DFT results

- tetragonal V₄Rh₄Co (space group I4/mmm): DFT (r2SCAN) formation energy -0.3 eV per atom
- orthorhombic Fe₅Ga (space group Cmmm), (100) face, film thickness 3.9 Å: PBEsol+DMFT calculated band gap 0.0 eV
- monoclinic ordered W₀.₆Mo₀.₄S₂ (space group Cm), atomically thin sheet, 2-layer stack: N12 (remark: doubtful) electron affinity 4.0 eV
- Y6CoSn2 (space group P31m), Al substituting for Sn, 1 in 6: DFT-PBEsol density of states within about 0.4 eV of the Fermi level 1.161 states/eV per atom